Simulation summary

Ca6S5Se (space group No. 12) (-2% uniaxial deformation along [100]) was studied in r2SCAN meta-GGA, where its longest distance from Ca to its first shell of neighbours equals 2.910 Å and its mean transverse strain equals 0.487 %.

CaMgSSe (space group No. 38) (-3.6% uniaxial deformation along [010]) was studied in HSE06 hybrid DFT, where its longest distance from Ca to its first shell of neighbours equals 3.017 Å and its mean transverse strain equals 0.816 %.

Within r2SCAN meta-GGA, ordered Ba0.25Ca0.75ZnGe (space group No. 12) (-0.8% uniaxial deformation along [001]) is found to have a longest distance from Ca to its first shell of neighbours of 3.411 Å and a mean transverse strain of 0.173 %.

Ca3MgO4 (space group Cmmm) was studied in r2SCAN meta-GGA, where its longest distance from Ca to its first shell of neighbours equals 2.404 Å.

Br3CaK (space group No. 63) ((001) in-plane biaxial strain of -0.75%) was studied in HSE06 hybrid DFT, where its longest distance from Ca to its first shell of neighbours equals 2.917 Å and its strain normal to the (001) plane equals 0.462 %.

Within r2SCAN meta-GGA, Ca2CuGaRh (space group No. 44) (under 1.5 GPa pressure) is found to have a longest distance from Ca to its first shell of neighbours of 3.547 Å and a change in volume of -2.186 %.

Within HSE06 hybrid DFT, CaO2 (space group Cmcm) is found to have a longest distance from Ca to its first shell of neighbours of 2.415 Å.

Within r2SCAN meta-GGA, ordered Ba0.5Ca0.5IrGe3 (space group No. 38) is found to have a longest distance from Ca to its first shell of neighbours of 3.538 Å.

Within r2SCAN meta-GGA, Ba6Ca2SrZn3 (space group No. 35) is found to have a longest distance from Ca to its first shell of neighbours of 3.299 Å.

Within HSE06+D3, CaClI (space group No. 12) (+1.5% uniaxial deformation along [001]) is found to have a longest distance from Ca to its first shell of neighbours of 2.762 Å and a mean transverse strain of -0.332 %.

Within r2SCAN meta-GGA, SrCaSb4 (space group P-1) is found to have a longest distance from Ca to its first shell of neighbours of 4.202 Å.

Within r2SCAN meta-GGA, ordered Sr0.2Ca0.8O (space group No. 12) ((001) in-plane biaxial strain of +1.6%) is found to have a longest distance from Ca to its first shell of neighbours of 2.479 Å and a strain normal to the (001) plane of -0.880 %.